WMoC (Pca21) by vdW-DF2 -> electronic density of states near the Fermi level (within about 0.4 eV) 0.546 states/eV per atom
orthorhombic FeNi₇B₄ (Cmm2, No. 35) by OFR2 -> electronic density of states near the Fermi level (within about 0.4 eV) 0.683 states/eV per atom, spin polarization near E_F -13.37 %, largest single-site spin moment (m_max) 1.983 μ_B
monoclinic NbW₃Ni₄Ge₄ (Pm, No. 6), +1.5% biaxial strain in the (001) plane by r²SCAN+rVV10+SOC -> electronic density of states near the Fermi level (within about 0.4 eV) 0.433 states/eV per atom
Li4CrFe3O8 (P2/m), -1.6% biaxial strain in the (001) plane by PBEsol -> electronic density of states near the Fermi level (within about 0.4 eV) 0.517 states/eV per atom, spin polarization near E_F -53.74 %, largest single-site spin moment (m_max) 2.546 μ_B
orthorhombic Cu₃Mo₁₃ (Amm2, No. 38), +1.5% shear strain between [100] and [001] by r2SCAN -> electronic density of states near the Fermi level (within about 0.4 eV) 0.769 states/eV per atom, energy relative to the unstrained structure 1.080 meV/atom, shear stress τ 1.539 GPa
cubic Ti₄GaS₈ (F-43m, No. 216) by r2SCAN -> electronic density of states near the Fermi level (within about 0.4 eV) 0.642 states/eV per atom, Hill-averaged shear modulus G_H 35.72 GPa, polycrystalline Young's modulus (Hill) 91.44 GPa, elastic stiffness coefficient c11 112.8 GPa, elastic stiffness coefficient c12 47.55 GPa, elastic stiffness coefficient c44 37.94 GPa
TaCoSe5 (Cmcm), +1.5% uniaxial strain along [100] by rev-vdW-DF2 -> electronic density of states near the Fermi level (within about 0.4 eV) 0.700 states/eV per atom
triclinic Mn₅FePt₂Ni₈ (P-1, No. 2), -3% biaxial strain in the (001) plane by MS0 -> electronic density of states near the Fermi level (within about 0.4 eV) 0.808 states/eV per atom, spin polarization near E_F 10.79 %, largest single-site spin moment (m_max) 3.459 μ_B
orthorhombic ordered Ca₄Mg₂.₅Zn₀.₅ (Cmmm, No. 65) by SG4 -> electronic density of states near the Fermi level (within about 0.4 eV) 0.810 states/eV per atom
rhombohedral BaPt₄O₈ (R-3m, No. 166) by r2SCAN (remark: doubtful: a missing or small moment may come from starting with too little spin, or none) -> electronic density of states near the Fermi level (within about 0.4 eV) 0.623 states/eV per atom
monoclinic Hf₅MoC₄N₂ (C2/m, No. 12), on the lattice of Hf5ZrC4N2 by BEEF-vdW -> electronic density of states near the Fermi level (within about 0.4 eV) 0.274 states/eV per atom
trigonal Pt₃ZrTeSe₇ (P3m1, No. 156), +3% uniaxial strain along [11-20], other dimensions held by rev-vdW-DF2 -> electronic density of states near the Fermi level (within about 0.4 eV) 0.322 states/eV per atom, energy relative to the unstrained structure 8.455 meV/atom, longitudinal stress in uniaxial tension (+) or compression (−) 3.951 GPa
monoclinic Ca₂Ag₂ZnNi₇ (Pm, No. 6) by PBEsol -> electronic density of states near the Fermi level (within about 0.4 eV) 1.030 states/eV per atom
tetragonal Sr₄Zn₈SnGeSi₆ (I-42m, No. 121) by LDA -> electronic density of states near the Fermi level (within about 0.4 eV) 0.192 states/eV per atom
tetragonal ScTiCu₄In₂ (P4/mmm, No. 123), P4/mmm order with 33% unlike pairs by optPBE-vdW -> electronic density of states near the Fermi level (within about 0.4 eV) 0.663 states/eV per atom
monoclinic AuCu₂GaS₄ (C2, No. 5) by GAM -> electronic density of states near the Fermi level (within about 0.4 eV) 0.619 states/eV per atom
trigonal Cr₂TiW₂N₅ (P3m1, No. 156), P3m1 order with 10% unlike pairs by PBEsol -> electronic density of states near the Fermi level (within about 0.4 eV) 0.615 states/eV per atom, spin polarization near E_F 6.41 %, largest single-site spin moment (m_max) 0.294 μ_B
La2Pd3PtAgGa3 (Cm), -3% biaxial strain in the (001) plane by PBEsol -> electronic density of states near the Fermi level (within about 0.4 eV) 0.471 states/eV per atom, energy relative to the unstrained structure 10.63 meV/atom, average in-plane normal stress (+ tensile, − compressive) -3.594 GPa
monoclinic Y₆AsBi₃Sb₂ (C2, No. 5), -1.5% uniaxial strain along [100] by TASK -> electronic density of states near the Fermi level (within about 0.4 eV) 0.076 states/eV per atom
LaFeIrSi2 (F222), I-4m2 order by OFR2 -> electronic density of states near the Fermi level (within about 0.4 eV) 0.540 states/eV per atom
trigonal Ba₃ScMn₂O₉ (P-3m1, No. 164) by r2SCAN (remark: not the ground state) -> electronic density of states near the Fermi level (within about 0.4 eV) 0.529 states/eV per atom, spin polarization near E_F -3.95 %, largest single-site spin moment (m_max) 2.719 μ_B
cubic RuBiO₃ (Pm-3m, No. 221), on the lattice of CrBiO3 by LDA -> electronic density of states near the Fermi level (within about 0.4 eV) 0.772 states/eV per atom
trigonal ordered In₄.₅Al₁.₅O (P-3m1, No. 164) by PBEsol -> electronic density of states near the Fermi level (within about 0.4 eV) 0.392 states/eV per atom
Mg4LaZn (Pmma) by v2-sregTM -> electronic density of states near the Fermi level (within about 0.4 eV) 0.536 states/eV per atom